Calculated properties

| compound | method | remark | energy change of the surface reaction, each species adsorbed on its own [eV] |
|---|---|---|---|
| elementary step c-(CH(O)CHCHCHCHCH)* → C₆H₆* + O* over Ru(0001) | optB88-vdW//rev-vdW-DF2 | not checked against measurements | -1.32 |